Crystal, Space group, Case, Method, Remark, Result
Al3Ni5, Cmmm, "vacancy on the aluminum sublattice (V_Al), 4-fold m2m site, setting with a < b", RPBE + dilute-defect thermodynamics with r2SCAN vibrations, the same calculation in r2SCAN missed its lab check on diffusion in compounds, log10 of the equilibrium defect concentration per lattice site at 400 °C in the stoichiometric crystal -13.1; log10 of the equilibrium defect concentration per lattice site at 400 °C with 0.2 at.% excess Al -13.8; log10 of the equilibrium defect concentration per lattice site at 400 °C with 0.2 at.% excess Ni -12.4
RhSi, P2_13, vacancy on the silicon sublattice (V_Si), RPBE + dilute-defect thermodynamics with r2SCAN vibrations, the same calculation in r2SCAN missed its lab check on diffusion in compounds, log10 of the equilibrium defect concentration per lattice site at 400 °C in the stoichiometric crystal -7.0; log10 of the equilibrium defect concentration per lattice site at 400 °C with 0.2 at.% excess Rh -2.4; log10 of the equilibrium defect concentration per lattice site at 400 °C with 0.2 at.% excess Si -11.6
Al3Ta, I4/mmm, "tantalum-on-aluminum antisite defect (Ta_Al), TiAl3 prototype, Wyckoff site with 4 equivalent positions per conventional cell, site symmetry -4m2", PBEsol + dilute-defect thermodynamics with r2SCAN vibrations, not checked against measurements, log10 of the equilibrium defect concentration per lattice site at 400 °C in the stoichiometric crystal -12.1; log10 of the equilibrium defect concentration per lattice site at 400 °C with 0.2 at.% excess Al -20.9; log10 of the equilibrium defect concentration per lattice site at 400 °C with 0.2 at.% excess Ta -5.5
RuSi, Pm-3m, vacancy on the silicon sublattice (V_Si), PBEsol + dilute-defect thermodynamics with r2SCAN vibrations, the same calculation in r2SCAN missed its lab check on diffusion in compounds, log10 of the equilibrium defect concentration per lattice site at 400 °C in the stoichiometric crystal -5.7; log10 of the equilibrium defect concentration per lattice site at 400 °C with 0.2 at.% excess Ru -2.4; log10 of the equilibrium defect concentration per lattice site at 400 °C with 0.2 at.% excess Si -8.9